Calculated properties

Calculations on Bi2Cu2Ba in P4/nmm with DFT (PBEsol) yield a density of 9.179 g/cm³, a mean distance to the nearest neighbour of 2.865 Å, a lattice constant a of 4.771 Å, a lattice constant c of 10.85 Å and a mean distance from the Bi site to its first shell of neighbours of 2.746 Å.

Calculations on Ga3Ni3Ir3MgLi2 in Imm2 with r2SCAN meta-GGA yield a density of 11.05 g/cm³, a mean distance to the nearest neighbour of 2.506 Å, a lattice constant a of 4.139 Å, a lattice constant b of 12.41 Å, a lattice constant c of 5.853 Å and a mean distance from Mg to its 8 nearest neighbours of 2.571 Å.

With HSE06 hybrid DFT, we obtain for BaCaSnO4 in Cmcm a density of 5.679 g/cm³, a mean distance to the nearest neighbour of 2.144 Å, a lattice constant a of 5.771 Å, a lattice constant b of 12.63 Å, a lattice constant c of 5.779 Å and a mean distance from the Ca site to its 9 nearest neighbours of 2.768 Å.

Calculations on SnTlCsCl5Br in Imm2 with HSE06 hybrid DFT yield a density of 3.962 g/cm³, a mean distance to the nearest neighbour of 2.702 Å, a lattice constant a of 7.314 Å, a lattice constant b of 7.645 Å, a lattice constant c of 10.69 Å and a mean distance from the Sn site to its 6 nearest neighbours of 2.474 Å.

With r2SCAN meta-GGA, we obtain for Mg2BeHgTe4 in P-42m a density of 5.137 g/cm³, a mean distance to the nearest neighbour of 2.611 Å, a lattice constant a of 6.282 Å, a lattice constant c of 6.296 Å, a mean distance from Be to its 4 nearest neighbours of 2.494 Å and a mean distance from Mg to its 4 nearest neighbours of 2.788 Å.

With r2SCAN meta-GGA, we obtain for TaRuP in F-43m a density of 10.52 g/cm³, a mean distance to the nearest neighbour of 2.523 Å, a lattice constant a of 5.826 Å and a mean distance from the P site to its 4 nearest neighbours of 2.523 Å.

With HSE06 hybrid DFT, we obtain for Cd3MgSe4 in I-42m a density of 4.968 g/cm³, a mean distance to the nearest neighbour of 2.610 Å, a lattice constant a of 6.096 Å, a lattice constant c of 12.19 Å and a mean distance from the Mg site to its 4 nearest neighbours of 2.581 Å.

With r2SCAN meta-GGA, we obtain for Ga5B3P8 in R3m a density of 3.844 g/cm³, a mean distance to the nearest neighbour of 2.141 Å, a lattice constant a of 3.619 Å, a lattice constant c of 71.84 Å and a mean distance from the P site to its first shell of neighbours of 2.210 Å.

Calculations on SiGe7 in P3m1 with r2SCAN meta-GGA yield a density of 4.968 g/cm³, a mean distance to the nearest neighbour of 2.430 Å, a lattice constant a of 3.980 Å, a lattice constant c of 13.07 Å and a mean distance from the Si site to its 4 nearest neighbours of 2.418 Å.

Calculations on Co2Pd3Mg in P-3m1 with r2SCAN meta-GGA yield a density of 9.041 g/cm³, a mean distance to the nearest neighbour of 2.550 Å, a lattice constant a of 4.335 Å, a lattice constant c of 5.209 Å and a mean distance from the Co site to its 14 nearest neighbours of 2.804 Å.

With r2SCAN meta-GGA, we obtain for Sc3Sb2Te in P-3m1 a density of 5.486 g/cm³, a mean distance to the nearest neighbour of 2.916 Å, a lattice constant a of 4.163 Å, a lattice constant c of 10.20 Å and a mean distance from the Sc site to its 6 nearest neighbours of 2.945 Å.

With r2SCAN meta-GGA, we obtain for InLu7O12 in Pm a density of 10.62 g/cm³, a mean distance to the nearest neighbour of 2.206 Å, a lattice constant a of 5.840 Å, a lattice constant b of 3.221 Å, a lattice constant c of 12.73 Å and a β of the conventional cell of 90.70 °.

Calculations on Zn2CaGe2 in C2/m with r2SCAN meta-GGA yield a density of 5.491 g/cm³, a mean distance to the nearest neighbour of 2.633 Å, a lattice constant a of 6.069 Å, a lattice constant b of 6.049 Å, a lattice constant c of 5.979 Å and a β of the conventional cell of 119.4 °.

Calculations on Zn7HgTe8 in P3m1 with r2SCAN meta-GGA yield a density of 5.931 g/cm³, a mean distance to the nearest neighbour of 2.656 Å, a lattice constant a of 4.358 Å, a lattice constant c of 28.59 Å and a mean distance from the Te site to its 4 nearest neighbours of 2.674 Å.

Calculations on Cd2ICl5 in C2 with DFT (PBEsol) yield a density of 3.136 g/cm³, a mean distance to the nearest neighbour of 2.477 Å, a lattice constant a of 11.73 Å, a lattice constant b of 6.065 Å, a lattice constant c of 9.065 Å and a β of the conventional cell of 119.7 °.

With DFT (PBEsol), we obtain for Pd3Mo in Pmmn a density of 11.86 g/cm³, a mean distance to the nearest neighbour of 2.691 Å, a lattice constant a of 4.511 Å, a lattice constant b of 5.382 Å, a lattice constant c of 4.788 Å and a mean distance from the Pd site to its 12 nearest neighbours of 2.741 Å.

With r2SCAN meta-GGA, we obtain for Rb2PdF6 in Fm-3m a density of 4.209 g/cm³, a mean distance to the nearest neighbour of 2.166 Å, a lattice constant a of 8.516 Å and a mean distance from the F site to its first shell of neighbours of 1.923 Å. Experiment gives it a = 8.57 Å (cubic, X-ray powder diffraction).

With DFT (PBEsol), we obtain for Al3Mo4Ti in I4/mmm a density of 7.028 g/cm³, a mean distance to the nearest neighbour of 2.684 Å, a lattice constant a of 3.796 Å, a lattice constant c of 16.81 Å and a mean distance from the Mo site to its 12 nearest neighbours of 2.783 Å.

Calculations on Zn2AgZr in P4/mmm with r2SCAN meta-GGA yield a density of 7.869 g/cm³, a mean distance to the nearest neighbour of 2.844 Å, a lattice constant a of 4.380 Å, a lattice constant c of 3.629 Å and a mean distance from the Zn site to its 12 nearest neighbours of 2.928 Å.

Calculations on PtMo in P2_1/m with r2SCAN meta-GGA yield a density of 15.74 g/cm³, a mean distance to the nearest neighbour of 2.714 Å, a lattice constant a of 2.714 Å, a lattice constant b of 3.981 Å, a lattice constant c of 5.684 Å and a β of the conventional cell of 90.00 °. Measurements on PtMo (phase not stated) find a density of 15.7 g/cm³ (approximate).

Calculations on Al2Ca6C in C2/m with DFT (PBEsol) yield a density of 2.013 g/cm³, a mean distance to the nearest neighbour of 2.651 Å, a lattice constant a of 12.29 Å, a lattice constant b of 7.098 Å, a lattice constant c of 7.098 Å and a β of the conventional cell of 125.3 °.

Calculations on CuLuGe in P6_3mc with r2SCAN meta-GGA yield a density of 9.763 g/cm³, a mean distance to the nearest neighbour of 2.588 Å, a lattice constant a of 4.199 Å, a lattice constant c of 6.932 Å and a mean distance from the Ge site to its 10 nearest neighbours of 2.829 Å.

With r2SCAN meta-GGA, we obtain for ZnMgSeS in I4_1md a density of 4.549 g/cm³, a mean distance to the nearest neighbour of 2.542 Å, a lattice constant a of 5.289 Å, a lattice constant c of 10.48 Å and a mean distance from the Zn site to its 6 nearest neighbours of 2.618 Å.

With r2SCAN meta-GGA, we obtain for GaBAsSb in Pmm2 a density of 5.599 g/cm³, a mean distance to the nearest neighbour of 2.294 Å, a lattice constant a of 3.811 Å, a lattice constant b of 3.854 Å, a lattice constant c of 5.598 Å and a mean distance from the B site to its 4 nearest neighbours of 2.267 Å.